Computed values

compound, symmetry, functional, result
Rh₂TaTi₅, I4/mmm, DFT-r2SCAN, mean atoms-in-molecules (AIM) charge on Ti 0.97 e; mean atoms-in-molecules (AIM) charge on Ta -0.97 e; mean atoms-in-molecules (AIM) charge on Rh -1.95 e
SrGaGe, P63/mmc, DFT-r2SCAN, average QTAIM atomic volume of Sr 20.1 Å3; average QTAIM atomic volume of Ga 23.8 Å3; average QTAIM atomic volume of Ge 30.8 Å3
C18H8B2N4O4, P-1, r²SCAN+rVV10, single-crystal elastic constant C45 -2.5 GPa; single-crystal elastic constant C46 1.1 GPa; single-crystal elastic constant C56 1.0 GPa
Ga₆La, P4/nbm, DFT-r2SCAN, ρλ figure of merit along the worst transport axis 50.0 ×10⁻¹⁶ Ω m²
K3NaPa2Te6, C2/m, r²SCAN+rVV10, net spin moment 0.00 μB/atom
CoNb₄Si, P4/mcc, DFT-r2SCAN, V/N 15.9 A^3/atom
VAl₂Li₃O₆, C2/m, r²SCAN+U shifted to the HSE06 gap, "photon energy at which the direct absorption coefficient reaches 1 μm⁻¹ 3.43 eV; calculated absorption onset energy minus bandgap 0.24 eV; photon energy at which the direct absorption coefficient reaches 10 μm⁻¹ 5.76 eV; linear absorption coefficient (direct transitions, 589 nm) 0.00 per μm; photovoltaic efficiency limit of a 0.5 μm film from direct optical transitions 0.5 %"
AgMnHF6, P1, r²SCAN+U, ΔE_hull 40 meV/atom; density 4.12 g/cm^3
ZrTa2Co9, R-3m, DFT-r2SCAN, net spin moment 1.10 μB/atom
Ga₃Ni₂Co, P4/mmm, DFT-r2SCAN, single-crystal elastic constant C11 214 GPa; single-crystal elastic constant C12 166 GPa; single-crystal elastic constant C13 145 GPa; single-crystal elastic constant C33 247 GPa; single-crystal elastic constant C44 101 GPa; single-crystal elastic constant C66 106 GPa
BiLa₅Sb₄, R3̄m, r²SCAN+rVV10, D(E_F) 0.076 per eV per atom
La5IrS4, I4/m, r²SCAN+rVV10, Re ε_r at 633 nm wavelength 0.43; imaginary part of the dielectric constant at a wavelength of 633 nm 4.4
Ta5Nb2W, Pbam, DFT-r2SCAN, ρλ figure of merit along the worst transport axis 13.5 ×10⁻¹⁶ Ω m²
Be₂Ag₂KF₇, R32, DFT-r2SCAN, K-site V_zz -3.40 ×10²¹ V/m²; EFG asymmetry parameter η at the K site 0.00; size of the K NMR quadrupolar coupling C_Q 4.95 MHz; max. NQR freq. (K) 2.48 MHz; Ag-site V_zz -5.62 ×10²¹ V/m²; EFG asymmetry parameter η at the Ag site 0.00
IrAgBr₆, C2/m, r²SCAN+rVV10, average QTAIM atomic volume of Ag 19.5 Å3; average QTAIM atomic volume of Ir 15.9 Å3; average QTAIM atomic volume of Br 31.5 Å3
CaPt3O6, Cmmm, DFT-r2SCAN, ratio of bulk modulus to shear modulus 2.85; longitudinal sound velocity v_L 5.49 km/s; shear wave velocity 2.69 km/s; Debye sound velocity v_D 3.02 km/s; characteristic Debye temperature Θ 394 K; minimum lattice contribution to the thermal conductivity 1.2 W/(m K)